First-principles data

Q: What does DFT-r2SCAN give for Al substituting for Ti at the Σ5 (310)[001] symmetric tilt grain boundary in rock-salt TiN (one solute atom per 0.57 nm²) (remark: not checked against measurements)?
A: The min E_seg vs. substitutional solute in bulk TiN (E_seg < 0: segregation favored) is -0.04 eV.